Within r2SCAN+rVV10, P42/nmc Hf0.5Zr0.5O2 with Se replacing 6.25% of the anions (stress-free, one quasi-random Hf16Zr16O60Se4 cell) (remark: the tetragonal cell is distorted, and is tetragonal only on average) is found to have a V/N_cation of 35.83 Å³.

Within r2SCAN meta-GGA, titanium diboride (TiB2) [P6/mmm] (AlB2-type structure, in tension along [2-1-10], other stresses relaxed) (remark: not checked against measurements; approximate; only a few wavevectors were tested) is found to have a σ_true at first loss of stability (elastic instability) of 68.9 GPa and a tensile engineering strain at first instability of 17.7 %.

subsurface interstitial F under the stepped Mo(321) surface (the most weakly bound atom of an adsorbed layer of 10.8 F atoms/nm² (6 per cell), with the others left on the surface, most stable site 2.15 to 4.3 Å deep) was studied in rev-vdW-DF2, where its maximum host-atom displacement induced by all F atoms in the cell equals 0.46 Å and its total host strain energy E_strain from all F atoms in the cell equals 2.81 eV.

The reaction Hf(OiPr)3* + F* → Hf vacancy + HfF(OiPr)3(g) at a top Hf atom (originally bonded to 6 F) on (100) facet of HfF4 (1.52 nm² cell) was studied in r2SCAN+rVV10 (remark: not checked against measurements; a state may be metastable), where its etch product desorption energy equals 4.21 eV.

Y on Hf's site next to interstitial H in monoclinic HfO2 [P21/c] (net spin 1 μB at charge -1 and 0 μB at charge -2, in a metastable form at charge -1) was studied in r2SCAN meta-GGA (remark: one charge is never the lowest (negative U); the pair isn't bound at some charges; such energies were too low in their lab check), where its vertical emission energy for radiative electron capture at charge state -1 equals 0.52 eV and its E_opt (vertical), electron photoionization to the conduction band from charge -2 equals 3.97 eV.

The etch step (*Ge)2(*GeH)GeF + HF(g) + H2O(g) → (*Ge)2GeF2 + *GeH2 + H2O(g) (HF breaking the Ge-Ge dimer bond, with H2O as the proton's relay) on Ge(100)-(2×1), with one H on each dimer atom (1.28 nm² cell) was studied in HSE06-D3(BJ)//r2SCAN+rVV10 (remark: not checked against measurements), where its energy of co-adsorption of both molecules prior to reaction (exothermic negative) equals -0.98 eV.

Within rev-vdW-DF2, a single Ru adatom on monolayer WSe2 under 3% of biaxial tension (remark: the same calculation in r2SCAN+rVV10 missed its lab check on barriers) is found to have an adatom migration barrier for hopping in the most favourable direction of 1.072 eV.

Within HSE06 hybrid DFT, the (Li(Ga)–F(i)) defect complex in wurtzite gallium(III) nitride [P6_3mc] (net spin 1 μB at charge -2 and 0 μB at charge -3) (remark: the pair isn't bound at some charges; such values missed their lab check) is found to have a full width at half maximum of the emission band at 0 K for hole capture at charge -3 of 0.44 eV.

Within GGA-PBEsol, disorder due to antisite defects in ScAl [Pm-3m] (long-range order parameter 0.75, where 1 is ordered and 0 random, begun with parallel moments) (remark: relaxed without spin) is found to have a typical nearest-neighbor distance d(Al–Al) of 2.83 Å, a typical d_NN(Al→Sc) of 2.86 Å and a typical nearest-neighbor distance d(Sc–Sc) of 3.06 Å.

SiH4(ads) → SiH3(ads) + H(ads) on CoSi2(110) with mixed Co/Si termination was studied in RPBE//rev-vdW-DF2 (remark: it probably has a faster way to split; no saddle, as the path falls straight to the products; a reactant or product has no intact minimum), where its maximum energy along the proposed reaction path, relative to the gas-phase reactant equals 0.09 eV.

An O atom (in CHO2; bonded to C, and to Ga of the surface; accepting an H bond from O) of reacted HCOOH (split into CHO2 (on Ga) and H (on O)) on hydroxylated (010) face of beta-Ga2O3 bearing 5.8 terminal and 5.8 bridging OH groups per square nanometer (coverage 0.73 per nm²) was studied in r2SCAN ΔSCF on r2SCAN+rVV10 geometries (remark: its lab check passed, but had no case like this; other products may be lower), where its O 1s core-level binding energy (CLBE, from the surface's pre-adsorption vacuum level, aligned to one measured peak) equals 537.20 eV, its O 1s core-level shift with respect to the substrate line equals 1.46 eV, its O 1s XPS shift due to initial-state effects, measured from the substrate's own peak equals 0.60 eV and its screening component of the substrate-referenced oxygen 1s binding-energy shift equals 0.86 eV.

Sn on P's site in zinc-blende AlP [F-43m] (charge +1, 2 unpaired electrons, no free-carrier scattering, 1e20 defects/cm³) was studied in r2SCAN + T-matrix and Boltzmann transport (remark: this method missed its lab check on dopants that give free carriers; the defect's scattering is probably a little low; leaves out scattering by the defect's spin or reorientation; rough, as its electronic state depends on the k-points), where its lattice thermal conductivity (T = 300 K, boundary mean free path Λ_b = 20 nm) equals 9.28 W/m·K, its lattice thermal conductivity (T = 300 K, boundary mean free path Λ_b = 100 nm) equals 15.6 W/m·K and its lattice thermal conductivity (T = 300 K, boundary mean free path Λ_b = 1000 nm) equals 20.7 W/m·K.